Calculated properties

Formula  Case  Theory  Remark  Thermochemical threshold energy at 0 K [eV]
gas-phase ion-pair formation e⁻ + MoCl(NMe2) → Mo(NMe2)⁺ + Cl⁻ + e⁻  -  PBE0-D3(BJ)//ωB97X-D3(BJ)  not checked against measurements  7.13
gas-phase ion-pair formation e⁻ + Ta(NtBu)(NMe2) → Ta(NMe2)⁻ + NtBu⁺ (rearranged) + e⁻  -  ωB97M-V//ωB97X-D3(BJ)  not checked against measurements  11.61
the gas-phase dissociative ionization e⁻ + SiCl3(NH2) → SiCl3⁺ + NH2 + 2 e⁻  -  B2GP-PLYP-D3(BJ)//ωB97X-D3(BJ)  not checked against measurements  12.45
gas-phase electron-impact dissociative ionization LuO + e⁻ → O⁺ + Lu + 2e⁻  -  ωB97M-V//ωB97X-D3(BJ)  not checked against measurements; includes a large, rough spin-orbit shift; an atom's spin-orbit lowering may be too small  20.29
gas-phase dissociative ionization e⁻ + c-C4H8 → C4H7⁺ (SMILES [CH]1CCC1) + H + 2 e⁻  parent molecule: cyclobutane  ωB97M-V//ωB97X-D3(BJ)  -  11.05
gas-phase ion-pair formation e⁻ + HfCp2F → HfCp2⁺ + F⁻ + e⁻  -  ωB97M-V//ωB97X-D3(BJ)  not checked against measurements  8.78
gas-phase dissociative electron attachment e⁻ + MoCl(NCMe) → Mo(NCMe)⁻ + Cl  NCMe: acetonitrile  r²SCAN-D4//ωB97X-D3(BJ)  not checked against measurements; a ground state's spin is unsure  3.85
electron-induced loss of a singly charged chlorine cation from gas-phase NiCl₂(NH₃) leaving neutral NiCl(NH₃) and 2 free electrons  -  r²SCAN-D4//ωB97X-D3(BJ)  not checked against measurements  16.61
the gas-phase dissociative ionization e⁻ + BMe2(NEtMe) → BMe(NEtMe) + CH3⁺ + 2 e⁻  -  r²SCAN-D4//ωB97X-D3(BJ)  not checked against measurements  14.12
the gas-phase dissociative ionization e⁻ + RhO3 → RhO2 + O⁺ + 2 e⁻  -  PBE0-D3(BJ)//ωB97X-D3(BJ)  not checked against measurements; the double hybrid and the other functionals disagree  16.94
electron-induced loss of a singly charged chlorine cation from gas-phase HfF₂Cl leaving neutral HfF₂ and 2 free electrons  -  PBE0-D3(BJ)//ωB97X-D3(BJ)  not checked against measurements; the spin-orbit correction may lower a closed shell slightly too much  18.21
electron-induced dipolar dissociation of gaseous FeF₂(CO)₃ into F⁻ and FeF(CO)₃⁺  -  PBE0-D3(BJ)//ωB97X-D3(BJ)  not checked against measurements  8.19
electron-induced dipolar dissociation of gaseous ZrF₄ into F⁻ and ZrF₃⁺  -  ωB97M-V//ωB97X-D3(BJ)  not checked against measurements  11.26
the gas-phase dissociative electron attachment e⁻ + NbF4(NCO) → NbF4⁻ + NCO  -  PBE0-D3(BJ)//ωB97X-D3(BJ)  not checked against measurements  2.46
gas-phase dissociative ionization e⁻ + hmds → (CH3)3SiN + SiMe3⁺ + 2 e⁻  parent molecule: bis(trimethylsilyl)aminyl radical  CCSD(T)//ωB97X-D3(BJ)  not checked against measurements  10.66
gas-phase electron-impact dissociative ionization TaCl₅(PH₃) + e⁻ → PH₃⁺ + TaCl₅ + 2e⁻  -  r²SCAN-D4//ωB97X-D3(BJ)  not checked against measurements  10.27